Simulation summary

ωB97X-D3(BJ) run on the gas-phase abstraction RhH(CO)4 + O → Rh(CO)4 + OH finished: Hirshfeld stockholder charge on the first product's rhodium atom = 0.12 e, length of the new oxygen–hydrogen bond in the second reaction product = 0.98 Å, Mayer bond order of the new O-H bond in the second product = 0.99, Hirshfeld charge on O in the second product = -0.17 e